First-principles data

r2SCAN+rVV10 predicts that TcCs2BrCl5 (space group I4mm, No. 107) has a Tc–Cl nearest-neighbor distance of 2.37 Å, a Tc–Br nearest-neighbor distance of 2.52 Å and a Cs–Cl nearest-neighbor distance of 3.62 Å.

DFT-r2SCAN gives Ga2ZnZr (space group P4/mmm, No. 123) a Zn–Ga nearest-neighbor distance of 2.85 Å and a Zr–Ga nearest-neighbor distance of 2.85 Å.

DFT-r2SCAN predicts that Zr8CuAg3 (space group P4/mmm) has a Zr–Cu nearest-neighbor distance of 2.85 Å and a Zr–Ag nearest-neighbor distance of 3.02 Å.

DFT-r2SCAN gives Ga3PdLaGe (space group I4mm, No. 107) a Pd–Ge nearest-neighbor distance of 2.43 Å, a Pd–Ga nearest-neighbor distance of 2.48 Å, a Ga–Ge nearest-neighbor distance of 2.72 Å, a La–Ga nearest-neighbor distance of 3.15 Å and a La–Ge nearest-neighbor distance of 3.17 Å.

DFT-r2SCAN predicts that ZnRh3La3 (space group Cmcm, No. 63) has a Rh–Zn nearest-neighbor distance of 2.57 Å and a La–Rh nearest-neighbor distance of 2.88 Å.

r2SCAN+U gives AlCuTlF6 (space group C2, No. 5) an Al–F nearest-neighbor distance of 1.79 Å, a Cu–F nearest-neighbor distance of 1.90 Å and a Tl–F nearest-neighbor distance of 2.76 Å.

DFT-r2SCAN predicts that Rh5Ni2Fe (space group I4/mmm, No. 139) has a Ni–Rh nearest-neighbor distance of 2.58 Å and a Fe–Rh nearest-neighbor distance of 2.65 Å.

DFT-r2SCAN predicts that GaZn3Sc2 (space group Fmmm, No. 69) has a NN Zn–Zn separation of 2.46 Å, a Zn–Ga nearest-neighbor distance of 2.49 Å, a Sc–Zn nearest-neighbor distance of 2.94 Å and a Sc–Ga nearest-neighbor distance of 2.96 Å.

DFT-r2SCAN gives Cr3GeC (space group Cmcm, No. 63) a Cr–C nearest-neighbor distance of 1.99 Å and a Cr–Ge nearest-neighbor distance of 2.57 Å.

r2SCAN+rVV10 gives Ag2TeSe2 (space group C2/m, No. 12) an Ag–Se nearest-neighbor distance of 2.59 Å and a Te–Se nearest-neighbor distance of 2.82 Å.

DFT-r2SCAN gives Mo2Hf (space group I4/mmm, No. 139) a NN Mo–Mo separation of 2.68 Å and a Hf–Mo nearest-neighbor distance of 2.90 Å.

DFT-r2SCAN gives AlFe2 (space group Cmcm, No. 63) a NN Fe–Fe separation of 2.48 Å and a Fe–Al nearest-neighbor distance of 2.53 Å.

DFT-r2SCAN gives MnCe6Si2S14 (space group P3, No. 143) a Si–S nearest-neighbor distance of 2.10 Å, a Mn–S nearest-neighbor distance of 2.59 Å and a Ce–S nearest-neighbor distance of 2.84 Å.

DFT-r2SCAN gives Ga2Fe4Mn2C (space group P4/mmm, No. 123) a Fe–C nearest-neighbor distance of 1.92 Å, a Mn–C nearest-neighbor distance of 2.01 Å, a NN Fe–Fe separation of 2.48 Å and a Fe–Ga nearest-neighbor distance of 2.56 Å.

r2SCAN+rVV10 predicts that CsSbO3 (space group R-3, No. 148) has a Sb–O nearest-neighbor distance of 2.01 Å and a Cs–O nearest-neighbor distance of 2.78 Å.

DFT-r2SCAN gives Al3TaTi4 (space group P4/mmm, No. 123) a Ti–Al nearest-neighbor distance of 2.82 Å and a Ti–Ta nearest-neighbor distance of 2.85 Å.